compound, symmetry, method, result
Rb2CaBe2S4, "C2/m, No. 12", r²SCAN, field gradient Vzz (Rb) -3.99 ×10²¹ V/m²; field gradient's asymmetry (Rb) 0.07; quadrupole coupling size (Rb) 12.9 MHz; highest NQR line (Rb) 6.44 MHz; field gradient Vzz (Ca) 4.13 ×10²¹ V/m²; field gradient's asymmetry (Ca) 0.21
InCr4Se8, "F-43m, No. 216", r²SCAN, field gradient Vzz (In) 0.00 ×10²¹ V/m²; field gradient Vzz (Cr) -0.41 ×10²¹ V/m²; field gradient's asymmetry (Cr) 0.00; quadrupole coupling size (Cr) 1.50 MHz; highest NQR line (Cr) 0.749 MHz
V2CuAl, "I4/mmm, No. 139", r²SCAN, field gradient Vzz (V) -0.45 ×10²¹ V/m²; field gradient's asymmetry (V) 0.00; quadrupole coupling size (V) 0.563 MHz; highest NQR line (V) 0.121 MHz; field gradient Vzz (Cu) -5.06 ×10²¹ V/m²; field gradient's asymmetry (Cu) 0.00
Ho2(CO3)3, "I213, No. 199", r²SCAN, field gradient Vzz (C) 2.95 ×10²¹ V/m²; field gradient's asymmetry (C) 0.16
BaLa2CoS5, "I4/mcm, No. 140", r²SCAN, field gradient Vzz (Ba) -3.38 ×10²¹ V/m²; field gradient's asymmetry (Ba) 0.00; quadrupole coupling size (Ba) 19.3 MHz; highest NQR line (Ba) 9.66 MHz; field gradient Vzz (La) -4.58 ×10²¹ V/m²; field gradient's asymmetry (La) 0.36
ZrTiFe2, "P4/mmm, No. 123", r²SCAN, field gradient Vzz (Zr) 1.85 ×10²¹ V/m²; field gradient's asymmetry (Zr) 0.00; quadrupole coupling size (Zr) 7.85 MHz; highest NQR line (Zr) 2.36 MHz; field gradient Vzz (Ti) -0.02 ×10²¹ V/m²; field gradient Vzz (Fe) 0.59 ×10²¹ V/m²
C32H16GeI4N8, P-1, r2SCAN+rVV10, field gradient Vzz (Ge) 8.09 ×10²¹ V/m²; field gradient's asymmetry (Ge) 0.09; quadrupole coupling size (Ge) 38.3 MHz; highest NQR line (Ge) 6.38 MHz
Ba4GeN4, "P-1, No. 2", r²SCAN, field gradient Vzz (Ge) -3.44 ×10²¹ V/m²; field gradient's asymmetry (Ge) 0.98; quadrupole coupling size (Ge) 16.3 MHz; highest NQR line (Ge) 2.50 MHz
MoPd, Pmma, r²SCAN, field gradient Vzz (Mo) -5.70 ×10²¹ V/m²; field gradient's asymmetry (Mo) 0.55; quadrupole coupling size (Mo) 3.03 MHz; highest NQR line (Mo) 0.863 MHz; field gradient Vzz (Pd) 1.08 ×10²¹ V/m²; field gradient's asymmetry (Pd) 0.19
KTlAgCl3, P21/m, r2SCAN+rVV10, field gradient Vzz (K) -0.50 ×10²¹ V/m²; field gradient's asymmetry (K) 0.21; quadrupole coupling size (K) 0.732 MHz; highest NQR line (K) 0.369 MHz; field gradient Vzz (Tl) 5.98 ×10²¹ V/m²; field gradient's asymmetry (Tl) 0.47
SrYAgS3, "Pnma, No. 62", r²SCAN, field gradient Vzz (Y) 2.12 ×10²¹ V/m²; field gradient's asymmetry (Y) 0.85
La3Y2Ge3, P63/mcm, r²SCAN, field gradient Vzz (Ge) 5.96 ×10²¹ V/m²; field gradient's asymmetry (Ge) 0.77; quadrupole coupling size (Ge) 28.2 MHz; highest NQR line (Ge) 4.47 MHz
C16H20MnN2O18, "P-1, No. 2", r2SCAN+U+rVV10, field gradient Vzz (N) -2.44 ×10²¹ V/m²; field gradient's asymmetry (N) 0.17; quadrupole coupling size (N) 1.20 MHz; highest NQR line (N) 0.956 MHz; field gradient Vzz (Mn) 1.20 ×10²¹ V/m²; field gradient's asymmetry (Mn) 0.71
Cu2CdGeSe3S, "Cm, No. 8", r²SCAN, field gradient Vzz (Ge) -0.53 ×10²¹ V/m²; field gradient's asymmetry (Ge) 0.89; quadrupole coupling size (Ge) 2.49 MHz; highest NQR line (Ge) 0.387 MHz; field gradient Vzz (S) 11.6 ×10²¹ V/m²; field gradient's asymmetry (S) 0.15
HgBiSb, P21/m, r2SCAN+rVV10, field gradient Vzz (Bi) 10.8 ×10²¹ V/m²; field gradient's asymmetry (Bi) 0.13; quadrupole coupling size (Bi) 110 MHz; highest NQR line (Bi) 18.3 MHz; field gradient Vzz (Sb) -5.66 ×10²¹ V/m²; field gradient's asymmetry (Sb) 0.76
InAlSb2, "I-42d, No. 122", r2SCAN+rVV10, field gradient Vzz (In) 1.02 ×10²¹ V/m²; field gradient's asymmetry (In) 0.00; quadrupole coupling size (In) 19.1 MHz; highest NQR line (In) 3.18 MHz; field gradient Vzz (Al) -0.189 ×10²¹ V/m²; field gradient's asymmetry (Al) 0.00
TaNbGaC, "P63mc, No. 186", r²SCAN, field gradient Vzz (C) 0.15 ×10²¹ V/m²; field gradient's asymmetry (C) 0.00
In2PaNbO8, Cmmm, r²SCAN, field gradient Vzz (In) -6.02 ×10²¹ V/m²; field gradient's asymmetry (In) 0.14; quadrupole coupling size (In) 112 MHz; highest NQR line (In) 18.7 MHz; field gradient Vzz (Pa) 64.9 ×10²¹ V/m²; field gradient's asymmetry (Pa) 0.43
TaV2Se4S2, "P3m1, No. 156", r2SCAN+rVV10, field gradient Vzz (Ta) -16.1 ×10²¹ V/m²; field gradient's asymmetry (Ta) 0.00; quadrupole coupling size (Ta) 1231 MHz; highest NQR line (Ta) 264 MHz
ZnInON, Pmc21, r²SCAN, field gradient Vzz (Zn) -8.07 ×10²¹ V/m²; field gradient's asymmetry (Zn) 0.46; quadrupole coupling size (Zn) 23.8 MHz; highest NQR line (Zn) 6.88 MHz; field gradient Vzz (In) -16.3 ×10²¹ V/m²; field gradient's asymmetry (In) 0.65
U3Sb4, "I-43d, No. 220", r2SCAN+rVV10, field gradient Vzz (Sb) 5.64 ×10²¹ V/m²; field gradient's asymmetry (Sb) 0.23; quadrupole coupling size (Sb) 74.1 MHz; highest NQR line (Sb) 22.0 MHz
TiCuZn11, C2/m, r²SCAN, field gradient Vzz (Ti) -1.78 ×10²¹ V/m²; field gradient's asymmetry (Ti) 0.66; quadrupole coupling size (Ti) 10.7 MHz; highest NQR line (Ti) 2.18 MHz; field gradient Vzz (Cu) -0.96 ×10²¹ V/m²; field gradient's asymmetry (Cu) 0.45
MgZn2Mn3O8, "P1, No. 1", r2SCAN+U, field gradient Vzz (Mg) 1.36 ×10²¹ V/m²; field gradient's asymmetry (Mg) 0.55; quadrupole coupling size (Mg) 6.53 MHz; highest NQR line (Mg) 1.86 MHz
Rb2NaVSe4, "Fddd, No. 70", r2SCAN+rVV10, field gradient Vzz (Rb) 3.01 ×10²¹ V/m²; field gradient's asymmetry (Rb) 0.58; quadrupole coupling size (Rb) 9.71 MHz; highest NQR line (Rb) 5.12 MHz; field gradient Vzz (Na) -1.13 ×10²¹ V/m²; field gradient's asymmetry (Na) 0.13
double perovskite Ba2ScNbO6, -, r²SCAN, field gradient Vzz (Ba) 0.00 ×10²¹ V/m²; field gradient Vzz (Sc) 0.00 ×10²¹ V/m²; field gradient Vzz (Nb) 0.00 ×10²¹ V/m²; field gradient Vzz (O) 0.23 ×10²¹ V/m²; field gradient's asymmetry (O) 0.00; quadrupole coupling size (O) 0.140 MHz
Rb4PbBr6, "R-3c, No. 167", r2SCAN+rVV10, field gradient Vzz (Pb) -1.31 ×10²¹ V/m²; field gradient's asymmetry (Pb) 0.00; field gradient Vzz (Br) 9.56 ×10²¹ V/m²; field gradient's asymmetry (Br) 0.28; quadrupole coupling size (Br) 71.4 MHz; highest NQR line (Br) 36.1 MHz
FrBaVSe4, P21/m, r2SCAN+rVV10, field gradient Vzz (V) -1.55 ×10²¹ V/m²; field gradient's asymmetry (V) 0.53; quadrupole coupling size (V) 1.95 MHz; highest NQR line (V) 0.405 MHz
BaPdSb3, "Cmcm, No. 63", r2SCAN+rVV10, field gradient Vzz (Ba) -4.17 ×10²¹ V/m²; field gradient's asymmetry (Ba) 0.29; quadrupole coupling size (Ba) 23.8 MHz; highest NQR line (Ba) 12.1 MHz; field gradient Vzz (Pd) -3.66 ×10²¹ V/m²; field gradient's asymmetry (Pd) 0.68
C4H6N11NaO2, "C2/c, No. 15", r2SCAN+rVV10, field gradient Vzz (Na) 1.05 ×10²¹ V/m²; field gradient's asymmetry (Na) 0.22; quadrupole coupling size (Na) 2.64 MHz; highest NQR line (Na) 1.33 MHz; field gradient Vzz (O) -13.9 ×10²¹ V/m²; field gradient's asymmetry (O) 0.82
Ca2CuAu4Ga3, "P-4m2, No. 115", r²SCAN, field gradient Vzz (Ca) 0.46 ×10²¹ V/m²; field gradient's asymmetry (Ca) 0.41; quadrupole coupling size (Ca) 0.453 MHz; highest NQR line (Ca) 0.095 MHz; field gradient Vzz (Cu) 1.31 ×10²¹ V/m²; field gradient's asymmetry (Cu) 0.00
EuYRh2B2N2, P4mm, r²SCAN, field gradient Vzz (Y) -9.68 ×10²¹ V/m²; field gradient's asymmetry (Y) 0.00; field gradient Vzz (Rh) 17.1 ×10²¹ V/m²; field gradient's asymmetry (Rh) 0.08
NiRh3Ge4, Pm, r²SCAN, field gradient Vzz (Ni) 1.66 ×10²¹ V/m²; field gradient's asymmetry (Ni) 0.71; quadrupole coupling size (Ni) 6.50 MHz; highest NQR line (Ni) 3.51 MHz